Simulation summary

Crystal, Symmetry, System, Method, Remark, Result
MgAl2O4, Cmcm, "Mo substituting for Al, 1 in 12", PBEsol+DMFT, -, largest lasting moment of a d shell in the paramagnet 2.754 μB; largest instantaneous moment of a d shell 2.919 μB
Ta4Mo2RuCo, "R-3m, rhombohedral", -, PBEsol+DMFT, -, largest lasting moment of a d shell in the paramagnet 0.826 μB; largest instantaneous moment of a d shell 1.663 μB
CoTe, "P4/nmm, tetragonal", "2D slab, 1L", PBEsol+DMFT, -, largest lasting moment of a d shell in the paramagnet 0.277 μB; largest instantaneous moment of a d shell 1.461 μB; mass enhancement of the quasiparticles 1.388
Ag2MnGeTe4, I-42m, "neutral Mn interstitial, 32-atom cell", PBEsol+DMFT, -, largest lasting moment of a d shell in the paramagnet 4.172 μB; largest instantaneous moment of a d shell 4.234 μB
Ba2Ag2CoO2Se2, I4/mmm, "(100) surface, 6.0 Å film", PBEsol+DMFT, -, largest lasting moment of a d shell in the paramagnet 2.730 μB; largest instantaneous moment of a d shell 2.779 μB
Pt3Ni, "P-6m2, hexagonal", -, PBEsol+DMFT, -, largest lasting moment of a d shell in the paramagnet 0.565 μB; largest instantaneous moment of a d shell 1.066 μB
MgMnHfSe4, "Imma, orthorhombic", "neutral Mn vacancy (VMn), supercell of 28 atoms", PBEsol+DMFT, -, largest lasting moment of a d shell in the paramagnet 4.444 μB; largest instantaneous moment of a d shell 4.494 μB
LaFeSi2(11-20) surface, "R-3m, rhombohedral", 7.8-Å-thick slab, PBEsol+DMFT, -, largest lasting moment of a d shell in the paramagnet 1.563 μB; largest instantaneous moment of a d shell 2.160 μB; mass enhancement of the quasiparticles 2.308
Fe3GaSn2, "P6/mmm, hexagonal", "neutral Sn vacancy (VSn), supercell of 36 atoms", PBEsol+DMFT, -, largest lasting moment of a d shell in the paramagnet 1.824 μB; largest instantaneous moment of a d shell 2.358 μB
MnFe2Co2, "P-1, triclinic", -, PBEsol+DMFT, -, largest lasting moment of a d shell in the paramagnet 2.413 μB; largest instantaneous moment of a d shell 2.947 μB
Rh2Au3Zn4, "P-3m1, trigonal", -, PBEsol+DMFT, -, largest lasting moment of a d shell in the paramagnet 0.033 μB; largest instantaneous moment of a d shell 1.027 μB; mass enhancement of the quasiparticles 1.066
Fe2SiGe, "P2_1, monoclinic", -, PBEsol+DMFT, -, largest lasting moment of a d shell in the paramagnet 0.547 μB; largest instantaneous moment of a d shell 1.733 μB; mass enhancement of the quasiparticles 1.689
Y6Sb2As3Te, "P-1, triclinic", "Mn replacing Sb (MnSb), 1 in every 6 substituted", PBEsol+DMFT, -, largest lasting moment of a d shell in the paramagnet 3.732 μB; largest instantaneous moment of a d shell 3.814 μB
La5FeAg2(010) surface, "Pbam, orthorhombic", 18.3-Å-thick slab, PBEsol+DMFT, -, largest lasting moment of a d shell in the paramagnet 0.187 μB; largest instantaneous moment of a d shell 1.742 μB; mass enhancement of the quasiparticles 1.034
Mn2Cr3AlSe8, R-3m, "S substituting for Se (next to 3 Cr and 1 Mn), 1 in 16", PBEsol+DMFT, -, largest lasting moment of a d shell in the paramagnet 4.784 μB; largest instantaneous moment of a d shell 4.808 μB
MgGeAs2, I-42d, "Co substituting for Mg, 1 in 8", PBEsol+DMFT, -, largest lasting moment of a d shell in the paramagnet 2.815 μB; largest instantaneous moment of a d shell 2.872 μB
Cu2C3S3, P-1, "Ru substituting for Cu (site 2 of 3), 12.5% Ru", PBEsol+DMFT, -, largest lasting moment of a d shell in the paramagnet 0.725 μB; largest instantaneous moment of a d shell 1.545 μB
LiNbO3-type MgTiO3, R3c, "Fe substituting for Mg, 1 in 8", PBEsol+DMFT, -, largest lasting moment of a d shell in the paramagnet 3.822 μB; largest instantaneous moment of a d shell 3.856 μB
Zr2Co6B, Fm-3m, "neutral Zr-on-Co antisite, 36-atom cell", PBEsol+DMFT, -, largest lasting moment of a d shell in the paramagnet 0.279 μB; largest instantaneous moment of a d shell 1.438 μB
WV3Se8, "Cm, monoclinic", -, PBEsol+DMFT, -, largest lasting moment of a d shell in the paramagnet 0.560 μB; largest instantaneous moment of a d shell 1.878 μB; mass enhancement of the quasiparticles 1.495
CoPt3Ni4, "C2, monoclinic", -, PBEsol+DMFT, -, largest lasting moment of a d shell in the paramagnet 1.525 μB; largest instantaneous moment of a d shell 1.871 μB; mass enhancement of the quasiparticles 2.615
Hf6TiN7, "R-3m, rhombohedral", -, PBEsol+DMFT, -, largest lasting moment of a d shell in the paramagnet 0.095 μB; largest instantaneous moment of a d shell 1.429 μB
CuMnNiGeO6, "R3, rhombohedral", -, PBEsol+DMFT, not the ground state, largest lasting moment of a d shell in the paramagnet 2.980 μB; largest instantaneous moment of a d shell 3.162 μB
Mo4SSe2Te5, "P3m1, trigonal", -, PBEsol+DMFT, -, largest lasting moment of a d shell in the paramagnet 0.095 μB; largest instantaneous moment of a d shell 1.778 μB
Ti6CO2, "P-31m, trigonal", "N replacing O (NO), 1 in every 6 substituted", PBEsol+DMFT, -, largest lasting moment of a d shell in the paramagnet 0.149 μB; largest instantaneous moment of a d shell 1.590 μB
MnNiSe2, "P-3m1, trigonal", -, PBEsol+DMFT, -, largest lasting moment of a d shell in the paramagnet 4.124 μB; largest instantaneous moment of a d shell 4.212 μB
Pb2VO2F5, P-1, -, PBEsol+DMFT, -, largest lasting moment of a d shell in the paramagnet 0.000 μB; largest instantaneous moment of a d shell 1.441 μB
Zr5Ru, "C2/m, monoclinic", -, PBEsol+DMFT, -, largest lasting moment of a d shell in the paramagnet 0.063 μB; largest instantaneous moment of a d shell 1.484 μB; mass enhancement of the quasiparticles 1.015
Ti4CrN5, "R-3m, rhombohedral", -, PBEsol+DMFT, -, largest lasting moment of a d shell in the paramagnet 2.247 μB; largest instantaneous moment of a d shell 2.648 μB
RbFe2Te3, "Cmcm, orthorhombic", -, PBEsol+DMFT, -, largest lasting moment of a d shell in the paramagnet 1.723 μB; largest instantaneous moment of a d shell 2.312 μB
NiSe, "R-3m, rhombohedral", -, PBEsol+DMFT, -, largest lasting moment of a d shell in the paramagnet 0.094 μB; largest instantaneous moment of a d shell 1.069 μB
FeF2(001) surface, "Pbcn, orthorhombic", 9.8-Å-thick slab, PBEsol+DMFT, not the ground state, largest lasting moment of a d shell in the paramagnet 3.911 μB; largest instantaneous moment of a d shell 3.925 μB